Calculated properties

We ran RPBE on r2SCAN geometries on Zn solute in Ta4N5 in I4/m (element-rich limits at μ_i = μ_i(pure element) or where a vacancy formation energy reaches zero, other compounds neglected) (remark: not checked against measurements) and found that its equilibrium activation energy for diffusion by the interstitial mechanism, relative to its most stable site (Ta-rich limit) is 5.28 eV and its equilibrium activation energy for diffusion by the interstitial mechanism, relative to its most stable site (N-rich limit) is 6.32 eV. We ran optB86b-vdW on r2SCAN geometries on Re solute in Ta2C (ditantalum carbide) in P-3m1 (element-rich limits at μ_i = μ_i(pure element) or where a vacancy formation energy reaches zero, other compounds neglected) (remark: not checked against measurements) and found that its equilibrium activation energy for diffusion by the interstitial mechanism, relative to its most stable site (Ta-rich limit) is 8.61 eV and its equilibrium activation energy for diffusion by the interstitial mechanism, relative to its most stable site (C-rich limit) is 9.61 eV. When V solute in ZrB2 (zirconium boride) in P6/mmm (element-rich limits at μ_i = μ_i(pure element) or where a vacancy formation energy reaches zero, other compounds neglected) is calculated with optB86b-vdW on r2SCAN geometries (remark: not checked against measurements; may not be converged with the cell's size; this route is in doubt), the equilibrium activation energy for diffusion by the interstitial mechanism, relative to its most stable site (Zr-rich limit) is 8.98 eV and the equilibrium activation energy for diffusion by the interstitial mechanism, relative to its most stable site (B-rich limit) is 12.14 eV. We ran RPBE on r2SCAN geometries on Re solute in TiSi (titanium monosilicide) in Pnma (element-rich limits at μ_i = μ_i(pure element) or where a vacancy formation energy reaches zero, other compounds neglected) (remark: not checked against measurements) and found that its equilibrium activation energy for diffusion by the interstitial mechanism, relative to its most stable site (Ti-rich limit) is 5.06 eV and its equilibrium activation energy for diffusion by the interstitial mechanism, relative to its most stable site (Si-rich limit) is 5.61 eV. When Li solute in MoC (molybdenum monocarbide) in P-6m2 (element-rich limits at μ_i = μ_i(pure element) or where a vacancy formation energy reaches zero, other compounds neglected) is calculated with PBEsol on r2SCAN geometries (remark: not checked against measurements), the equilibrium activation energy for diffusion by the interstitial mechanism, relative to its most stable site (Mo-rich limit) is 3.56 eV and the equilibrium activation energy for diffusion by the interstitial mechanism, relative to its most stable site (C-rich limit) is 3.56 eV. When In solute in W2C (tungsten hemicarbide) in P-31m (element-rich limits at μ_i = μ_i(pure element) or where a vacancy formation energy reaches zero, other compounds neglected) is calculated with PBEsol on r2SCAN geometries (remark: not checked against measurements), the equilibrium activation energy for diffusion by the interstitial mechanism, relative to its most stable site (W-rich limit) is 5.97 eV and the equilibrium activation energy for diffusion by the interstitial mechanism, relative to its most stable site (C-rich limit) is 6.08 eV. When Pd solute in WSi2 (tungsten silicide) in I4/mmm (element-rich limits at μ_i = μ_i(pure element) or where a vacancy formation energy reaches zero, other compounds neglected) is calculated with optB86b-vdW on r2SCAN geometries (remark: not checked against measurements; may not be converged with the cell's size; this route is in doubt), the equilibrium activation energy for diffusion by the interstitial mechanism, relative to its most stable site (W-rich limit) is 6.05 eV and the equilibrium activation energy for diffusion by the interstitial mechanism, relative to its most stable site (Si-rich limit) is 6.42 eV. We ran r²SCAN on Ir solute in MoN (molybdenum mononitride) in Pnma (element-rich limits at μ_i = μ_i(pure element) or where a vacancy formation energy reaches zero, other compounds neglected) (remark: not checked against measurements; the perfect host can distort, which makes this less sure; this route is in doubt) and found that its equilibrium activation energy for diffusion by the interstitial mechanism, relative to its most stable site (Mo-rich limit) is 7.24 eV and its equilibrium activation energy for diffusion by the interstitial mechanism, relative to its most stable site (N-rich limit) is 8.27 eV. When Nb solute in Mo3Si (trimolybdenum silicide) in Pm-3n (element-rich limits at μ_i = μ_i(pure element) or where a vacancy formation energy reaches zero, other compounds neglected) is calculated with PBEsol on r2SCAN geometries (remark: not checked against measurements), the equilibrium activation energy for diffusion by the interstitial mechanism, relative to its most stable site (Mo-rich limit) is 9.23 eV and the equilibrium activation energy for diffusion by the interstitial mechanism, relative to its most stable site (Si-rich limit) is 9.72 eV. We ran r²SCAN on Rh solute in Ta2N (tantalum heminitride) in P-31m (element-rich limits at μ_i = μ_i(pure element) or where a vacancy formation energy reaches zero, other compounds neglected) (remark: not checked against measurements; a lower, disordered structure isn't counted; this route is in doubt) and found that its equilibrium activation energy for diffusion by the interstitial mechanism, relative to its most stable site (Ta-rich limit) is 4.74 eV and its equilibrium activation energy for diffusion by the interstitial mechanism, relative to its most stable site (N-rich limit) is 6.28 eV. When Cr solute in Ni3Si (trinickel silicide) in Pm-3m (element-rich limits at μ_i = μ_i(pure element) or where a vacancy formation energy reaches zero, other compounds neglected) is calculated with RPBE on r2SCAN geometries (remark: not checked against measurements), the equilibrium activation energy for diffusion by the interstitial mechanism, relative to its most stable site (Ni-rich limit) is 4.18 eV and the equilibrium activation energy for diffusion by the interstitial mechanism, relative to its most stable site (Si-rich limit) is 4.28 eV.